Crystal, System, Theory, Remark, Result
Sc substituting for Al at the 180° domain wall on (10-10) in wurtzite AlN, "motion of a zigzag IDB* constrained to be planar, biaxial basal strain Δa/a = +2%, one defect (q = 0) in each 93 Å² of wall", LDA on r2SCAN+rVV10 geometries, not checked against measurements, barrier for the wall to step through the defect (easier direction) 2.244 eV; barrier for the wall to step through the defect (harder direction) 2.405 eV; highest overall climb for the wall to pass the defect (easier direction) 2.510 eV; highest overall climb for the wall to pass the defect (harder direction) 2.522 eV; barrier for the same area of wall without the defect 2.367 eV
Fe-for-Ti substitution at the (100) 180° domain wall of tetragonal PbTiO3, "SrTiO3-clamped a and b axes, net charge -1 on the defect, crystal coordinates (0.5, 0.5, 0.5) in the non-polar parent cell, defect density on the wall 1 per 65 Å², wall moving as a whole flat front", r2SCAN on r2SCAN+rVV10 geometries, "not checked against measurements; uncorrected for its images' field, which can attract the wall", barrier for the wall to step through the defect (easier direction) 0.227 eV; barrier for the wall to step through the defect (harder direction) 0.229 eV; highest overall climb for the wall to pass the defect (easier direction) 0.394 eV; highest overall climb for the wall to pass the defect (harder direction) 0.394 eV
Y_Hf defect at the head-to-tail 90° (011) domain wall in Pca21 Hf0.5Zr0.5O2, "a twin that exchanges b and c, by the operation (a,c,b), cations ordered in planes that alternate along a, charge -1, defect at (0, 0, 0) of the non-polar parent's cell, one defect per 75 Å² of wall, wall moving with oxygen staying in its cation tetrahedron", PBEsol on r2SCAN+rVV10 geometries, "not checked against measurements; the periodic cell distorts the wall's potential step; uncorrected for its images' field, which can attract the wall", barrier for the wall to step through the defect (easier direction) 0.004 eV; barrier for the wall to step through the defect (harder direction) 0.189 eV; highest overall climb for the wall to pass the defect (easier direction) 0.249 eV; highest overall climb for the wall to pass the defect (harder direction) 0.307 eV
Mg substituting for Al at the 180° domain wall on (10-10) in wurtzite AlN, "IDB*-type inversion domain wall (zigzag), defect in the -1 charge state, areal defect density 1/185 Å⁻², flat-wall migration", r2SCAN on r2SCAN+rVV10 geometries, "not checked against measurements; uncorrected for its images' field, which can attract the wall", barrier for the wall to step through the defect (easier direction) 5.668 eV; barrier for the wall to step through the defect (harder direction) 5.867 eV; highest overall climb for the wall to pass the defect (easier direction) 6.095 eV; highest overall climb for the wall to pass the defect (harder direction) 6.095 eV